Computed values

We ran r²SCAN+SOC on the (100) face of tetragonal TiNbSb (P4/nmm) (t$_{film}$ = 8.8 Å) and found that its surface energy is 1.8 J/m2.
We ran r²SCAN+SOC on the (101) surface of HfTa5Mo4 (P4/mmm) (6.3 Å film) (remark: doubtful: it includes the strain energy of another functional's geometry) and found that its surface energy is 3.1 J/m2.
When the (010) face of monoclinic Mg$_{2}$Zn$_{2}$S$_{3}$Te (Cm) (t$_{film}$ = 4.0 Å) is calculated with PET-MAD-S 1.6 (machine-learned potential), the surface energy is 0.4 J/m2.
When the (110) face of monoclinic SrFeN$_{2}$ (P2$_{1}$/c) (t$_{film}$ = 8.8 Å) is calculated with PET-OMat-S (machine-learned potential), the surface energy is 0.8 J/m2.